First-principles data

Q: What does PBEsol give for the (100) surface of CaNi2Ge2 (I4/mmm) (4.0 Å film)?
A: The surface energy is 1.26 J/m2.

Task: estimate the PBEsol result for the (010) surface of Pd3P (palladium phosphide) (Pnma) (3.7 Å film).
Answer: surface energy 1.59 J/m2

Task: estimate the LDA result for the (11-20) surface of CdSnAs2 (R-3m) (7.9 Å film).
Answer: surface energy 0.73 J/m2

Task: estimate the PBE result for the (10-10) surface of Al2Cu intermetallic (P-3m1) (7.4 Å film) (remark: doubtful: it includes the strain energy of another functional's geometry).
Answer: surface energy 1.03 J/m2